ωB97M-V/SMD//B3LYP-D4 run on the second transition state in the aqueous cleavage of the Si-N bond of Si(OH)3-NHSi(OH)3 (a cluster model of silicon nitride) by H2F3⁻, 3 further explicit waters, etchant at 1 mol/L, associative path; at this point: Si-N breaks and H transfer finished: Wiberg bond order between the central Si and the leaving N = 0.10, IAO atomic charge at the Si centre = 1.98 e, IAO partial charge of the leaving nitrogen atom = -1.04 e
LC-ωPBE-D3(BJ)/SMD//B3LYP-D4 run on aqueous cleavage of the P-O bond of PO(OH)2-OPO(OH)2 (a cluster model of phosphosilicate glass) by F⁻, associative pathway, 3 additional explicit waters, etchant concentration 1 mol/L (remark: this method missed its lab check; the change with temperature is unreliable) finished: log10 of the per-bond transition state theory rate in s⁻¹ at 80 °C in 1 M etchant = -1.0
r²SCAN on HSE06 geometries run on monoclinic HfO2 (P21/c), Y on Hf's site next to interstitial Cu, charge +1, spin 1/2, about C1 symmetry, nucleus: O with 1 Cu at 1.90 Å, 2 Hf at 2.13 to 2.14 Å and 1 Y at 2.30 Å, 1.9 Å from the atom with the most spin finished: spin-up minus spin-down electron count in the atom's Voronoi cell = 0.105 electrons
PBE0-D3(BJ) on r²SCAN+rVV10 geometries run on TiO2 with an amorphous structure, reaction Ti-O + HCl → Ti-Cl + H-O of one molecule with one Ti-O bond, one bond chosen for a low-lying TS, d(Ti–O) = 1.92 Å, ∠Ti–O–Ti = 101° and 131° from this bond, 5 O on the attacked Ti, 3 Ti on the leaving O (remark: barely checked against measurements; a learned potential made the glass; probably about 0.2 eV too low, to judge by coupled cluster on molecules; the search is unsure in glasses with a metal; next to no barrier is left with zero-point energy; the attacked bond doesn't fully break) finished: reaction barrier measured from the molecule's most stable state beside the bond = 0.05 eV
HSE06 on r²SCAN geometries run on a-InGaO (In:Ga = 1:1), O atom (bonded to 3 In and 1 Ga; 3.32 Å from the defect) at an O vacancy holding one H (charge -1; as H on metal; the missing O was bonded to 1 In and 2 Ga; nearest metals Ga at 1.7 Å, In at 2.0 Å, Ga at 3.0 Å, Ga at 3.5 Å and Ga at 3.5 Å) (remark: such values missed their lab check; a learned potential made the glass; it may ionize in a larger cell; metals trap two of the electrons, and in HSE06 such forms are almost never as stable as charge +1; includes a lasting rearrangement of the glass) finished: C_Q (e²qQ/h) of ¹⁷O = 2.93 MHz
PW6B95-D3(BJ)//ωB97X-D3(BJ) run on gas-phase protolysis NbH3Cp2 + CH3OH → NbH2(CH3O)Cp2 + H2 (remark: the same calculation in ωB97M-V missed its lab check on transition metals' reaction enthalpies) finished: enthalpy of reaction at 298 K = -5.6 kJ/mol
DD-PBE0 on HSE06 geometries run on HZO (HfZrO4) (Pc), hydrogen-silicon pair (H(i)–Si(Hf)), polar orthorhombic phase, Hf and Zr in alternate (001) planes, charge 0, spin 1/2, about C1 symmetry, nucleus: Si with 3 O at 1.64 to 1.66 Å, part of the defect and with the most spin (remark: this charge is never the stable one) finished: spin-up minus spin-down electron count in the atom's Voronoi cell = 0.389 electrons
RPBE on r²SCAN geometries run on molybdenum disulphide (MoS2), S primary knock-on atom (PKA), 2H polytype, 3-fold Mo-coordinated, 150-atom supercell at 0 K, r2SCAN+rVV10 lattice constants, recoil ~3° off a bond axis, pointing towards that neighbour, 3° from the nearest bond direction, 47° from the c axis, impact parameter 0.1 Å to the Mo atom 2.4 Å ahead, single trajectory at a 24.8 eV recoil (remark: not checked against measurements) finished: max. PE over trajectory frames (perfect lattice taken as zero) = 19.21 eV
PW6B95-D3(BJ)//ωB97X-D3(BJ) run on entrance-channel complex of the gas-phase In(CH3)2F + Al(CH3)3 → In(CH3)3 + Al(CH3)2F exchange reaction, singlet spin state (remark: not checked against measurements) finished: relative enthalpy at 298 K (vs. separated reactants) = -37.0 kJ/mol
DFT (r2SCAN) run on amorphous Ga-Zn oxide (Ga:Zn = 1:5), Zn atom (bonded to 4 O; 3.48 Å from the defect) at interstitial H (charge +1; as a hydroxyl; nearest metals Ga at 2.4 Å, Zn at 2.4 Å, Zn at 2.5 Å, Ga at 2.6 Å and Zn at 2.7 Å) (remark: not checked against measurements; a learned potential made the glass; without the cell's charged background, about 0.2 eV higher per unit of positive charge; with the core hole its sign may differ) finished: initial-state Zn 1s core-level shift (CLS) from the mean Zn binding energy in the defect-free film = 0.07 eV, Zn 1s binding energy shift in the initial-state approximation, relative to the same atom without the defect = 0.05 eV
DD-r²SCAN run on β-gallium(III) oxide (C2/m), vacancy-magnesium pair (V(Ga)–Mg(Ga)), on Ga bonded to 4 O at 1.84 Å on average and Ga bonded to 4 O at 1.84 Å on average, magnetization 2 μB per cell at charge +2 and 1 μB per cell at charge +1 (remark: the same atoms are lower as another defect; the host also self-traps holes; such values missed their lab check) finished: vertical photoionisation energy for hole release from charge state +2 = 2.89 eV
rev-vdW-DF2 run on bare (100)-oriented MgO surface, ordered monolayer of the carboxylic acid C9H18O2 (R-COOH → RCOO* + H*, R = octyl, H* on a surface anion), Γ = 3.79 molecules nm⁻², 1/cell finished: number of gauche defects in the chains = 0 per cell, mean count of surface attachment bonds = 2 per molecule, average O–Mg bond length (molecule–surface) = 2.06 Å